DFT results

## Mg8SbTe6I (space group Pmn2_1)
derived from HSE06, and from the study of doping limits (r²SCAN+rVV10, against HSE06's band edges) results
Fermi energy range ΔE_F between the two doping limits: 0.55 eV

## InAl2P3 (space group Cc)
derived from HSE06, and from the study of doping limits (r²SCAN, against HSE06's band edges) results
Fermi energy range ΔE_F between the two doping limits: 2.90 eV